We ran N12-SX on CsNaMnH₆ [F-43m, cubic] (remark: doubtful) and found that its hole mass (harmonic mean over directions) is 1.734 m_e.
When PbSnS₂ [Amm2, orthorhombic] (constrained to the PbSnSe₂ lattice) is calculated with v2-sregTM (remark: doubtful), the hole mass (harmonic mean over directions) is 0.346 m_e.
We ran MVS on Ag₃TaSeTe₃ [R3m, rhombohedral] and found that its hole mass (harmonic mean over directions) is 0.498 m_e.
When C₁₂H₁₄N₄O₂ [P2₁/c, monoclinic] (P = 4.5 GPa) is calculated with HSE06+D3 (remark: doubtful), the hole mass (harmonic mean over directions) is 5.315 m_e.
When CH₇N₇O₄ [Pc, monoclinic] ((001) in-plane biaxial strain of -3%) is calculated with LDA (remark: doubtful), the hole mass (harmonic mean over directions) is 3.608 m_e.
When TlInB2O6 [R-3] (-3% biaxial strain in the (11-20) plane) is calculated with LDA, the hole mass (harmonic mean over directions) is 1.236 m_e, the energy relative to the unstrained cell is 14.89 meV/atom and the mean in-plane stress, positive in tension is -7.610 GPa.
We ran rVV10 on Al₂Se₅ [C2/m, monoclinic] and found that its hole mass (harmonic mean over directions) is 0.816 m_e.
We ran LDA on PdPtSe₂O₆ [P-1, triclinic] (-3% axial strain along [001] at fixed cross-section) and found that its hole mass (harmonic mean over directions) is 1.949 m_e.